MS0 run on orthorhombic TaTi₃C₂Al₂ (No. 25), constrained to the TaTi₃C₂Si₂ lattice finished: density of states within about 0.2 eV of the Fermi level = 0.748 states/eV per atom
DFT (r2SCAN) run on ε-nickel nitride, (101̄0) biaxial strain, ε = +1% finished: density of states within about 0.2 eV of the Fermi level = 0.575 states/eV per atom, energy relative to the unstrained cell = 1.770 meV/atom, mean in-plane stress, positive in tension = 2.909 GPa